Formula; Space group; Theory; Result
As2Se3; Pnma; r2SCAN's bands fitted to HSE06's (with spin-orbit coupling); band-gap energy of the bands employed, from HSE06 with spin-orbit coupling (SOC) 1.16 eV
Pd2Au3In3 intermetallic; Pbam, No. 55; r2SCAN+rVV10; "D_calc 13.41 g cm⁻³; energy relative to competing phases 21 meV atom⁻¹; cohesive energy Ec 3.89 eV/atom; Fermi-level density of states 0.29 per eV per atom"
NaAlSe2; I4/mcm; HSE06; theoretical lowest direct bandgap 3.50 eV
copper cobalt bromide (CuCoBr4); P2/m, No. 10; r2SCAN; "modulus of rigidity (G) 8 GPa; elastic modulus (E) 21 GPa"